Computed values

We ran HSEsol on Zn8CdSe9 (space group P1) (far pair) (remark: doubtful: it includes the strain energy of another functional's geometry) and found that its pair interaction energy E_int (negative values indicate attraction) is -0.013 eV.
When CuN9Ta8 (space group R3m) (near configuration) is calculated with HSE (remark: doubtful: it includes the strain energy of another functional's geometry), the pair interaction energy E_int (negative values indicate attraction) is -1.115 eV.